DFT results

crystal; space group; method; result
intermetallic Fe2CoNi3; Cmmm; r²SCAN; "unscreened free-electron (Drude) plasma energy 6.72 eV; smallest eigenvalue of the unscreened plasma frequency tensor 6.57 eV; lowest plasmon excitation energy 11.70 eV; LSPR quality factor −ε′/ε″ (λ = 633 nm) 0.12; αs (opaque sample) 34 %; luminous transmittance of a 10 nm thick film 16 %"
LaPdP; I41md; r²SCAN; "unscreened free-electron (Drude) plasma energy 1.60 eV; smallest eigenvalue of the unscreened plasma frequency tensor 1.19 eV; lowest plasmon excitation energy 13.61 eV; αs (opaque sample) 55 %; luminous transmittance of a 10 nm thick film 30 %; hyperbolic bandwidth 0.00 eV"